Computed values

the study of doping limits (r2SCAN+rVV10, against HSE06's band edges) gives orthorhombic Mg2HgTe3 (Imm2) a p-type doping limit above the valence-band top of 0.17 eV and a n-type doping limit below the conduction-band bottom of 0.29 eV.
the study of doping limits (r2SCAN+rVV10, against HSE06's band edges) gives monoclinic ordered As2Te1.5Se1.5 (Cm) a p-type doping limit above the valence-band top of -0.03 eV and a lower doping limit of -0.03 eV.
the study of doping limits (r2SCAN, against HSE06's band edges) predicts that Cu2ZnSnTe3Se (P1) has a p-type doping limit above the valence-band top of -0.11 eV, a n-type doping limit below the conduction-band bottom of 0.14 eV and a higher doping limit of 0.14 eV.
the study of doping limits (r2SCAN, against HSE06's band edges) predicts that In4AsP3 (I-42m) has a p-type doping limit above the valence-band top of -0.45 eV, a n-type doping limit below the conduction-band bottom of -1.04 eV and a higher doping limit of -0.45 eV.
the study of doping limits (r2SCAN+rVV10, against HSE06's band edges) predicts that monoclinic MgZn2S3 (Cc) has a p-type doping limit above the valence-band top of -0.06 eV and a n-type doping limit below the conduction-band bottom of 0.24 eV.
the study of doping limits (r2SCAN+rVV10, against HSE06's band edges) predicts that orthorhombic ScOBr (Pmmn) has a p-type doping limit above the valence-band top of 0.19 eV.
the study of doping limits (r2SCAN, against HSE06's band edges) gives orthorhombic CuAlTeSe (I2_12_12_1) a p-type doping limit above the valence-band top of -0.12 eV, a n-type doping limit below the conduction-band bottom of 0.88 eV and a lower doping limit of -0.12 eV.
the study of doping limits (r2SCAN, against HSE06's band edges) gives monoclinic Ca2ScTaO6 (P2_1/c) a p-type doping limit above the valence-band top of 1.88 eV and a n-type doping limit below the conduction-band bottom of 0.44 eV.
the study of doping limits (r2SCAN, against HSE06's band edges) predicts that tetragonal Zn2HfO4 (P4_122) has a p-type doping limit above the valence-band top of 1.85 eV and a n-type doping limit below the conduction-band bottom of 0.71 eV.
the study of doping limits (r2SCAN+rVV10, against HSE06's band edges) gives tetragonal ordered CdTe0.2Se0.8 (I-4) a p-type doping limit above the valence-band top of -0.04 eV and a n-type doping limit below the conduction-band bottom of -0.77 eV.
the study of doping limits (r2SCAN, against HSE06's band edges) gives inverse spinel Zn2SnO4 (P4_322) a p-type doping limit above the valence-band top of 1.63 eV, a n-type doping limit below the conduction-band bottom of -0.68 eV and a lower doping limit of -0.68 eV.
the study of doping limits (r2SCAN+rVV10, against HSE06's band edges) predicts that orthorhombic SrZn2As2 (Pnma) has a p-type doping limit above the valence-band top of -0.85 eV and a n-type doping limit below the conduction-band bottom of 0.32 eV.